We ran LAK on r2SCAN geometries on an O atom (neighbours Ga at 1.85 Å (which has 4 O), Ga at 1.88 Å (4 O), In at 2.11 Å (5 O); 2.6 Å from the defect) at an O vacancy holding one H (charge -1; as H on metal; the missing O was bonded to 2 In and 1 Ga; nearest metals Ga at 2.0 Å, In at 2.6 Å, In at 2.9 Å, Ga at 2.9 Å and Zn at 3.3 Å) in low-density a-InGaZnO4 (ρ = 5.53 g/cm³) (remark: such values missed their lab check; a learned potential made the glass; metals trap two of the electrons, and in HSE06 such forms are almost never as stable as charge +1) and found that its ¹⁷O quadrupolar coupling constant C_Q is 4.77 MHz and its electric field gradient asymmetry parameter is 0.17.